At the DFT-r2SCAN level, a Zn atom (bonded to 4 O at 1.94 to 2.06 Å) in amorphous In-Zn oxide (In:Zn = 5:1) (defect-free, quenched sample 6) (remark: such values missed their lab check; a learned potential made the glass) shows a ⁶⁷Zn NQCC (C_Q) of 11.7 MHz and an electric field gradient asymmetry parameter of 0.18.
At the LAK on r²SCAN geometries level, a Zn atom (bonded to 4 O; 2.37 Å from the defect) at an O vacancy (charge 0; the missing O was bonded to 1 Ga and 3 Zn; nearest metals Zn at 1.4 Å, Ga at 1.6 Å, Zn at 2.4 Å, Zn at 2.6 Å and Zn at 3.3 Å) in In-Ga-Zn oxide (amorphous, 1:3:6 metal atomic ratio) (remark: such values missed their lab check; a learned potential made the glass; includes a lasting rearrangement of the glass) shows a ⁶⁷Zn NQCC (C_Q) of 15.2 MHz.